First-principles data

| Compound | Symmetry | observed | Theory | Remark | ΔEf [eV per atom] |
|---|---|---|---|---|---|
| HgPdSi2 | Cmcm | - | rev-vdW-DF2 | doubtful: it includes the strain energy of another functional's geometry | 0.0 |
| TlNb4O5F | P4/mmm | - | r²SCAN | - | -2.4 |
| PbCuSe2 | P4/mmm | - | PBE | - | -0.1 |
| Ga4Te2SeS | P3m1 | - | MACE-MPA-0+D3(BJ) (machine-learned potential) | - | -0.5 |
| anatase-type ZrO2 | I41/amd | ZrO2 (monoclinic, P21/c): formation enthalpy -261.5 kcal/mol, or -3.78 eV/atom (298 K) | optB88-vdW | doubtful: it includes the strain energy of another functional's geometry | -3.7 |
| rock-salt SnAs | Fm-3m | - | LDA | - | -0.1 |
| PdNi2 | P-3m1 | - | PBEsol | - | 0.1 |
| CsKSnCl6 | P4/nmm | - | MACE-MPA-0 (machine-learned potential) | - | -1.6 |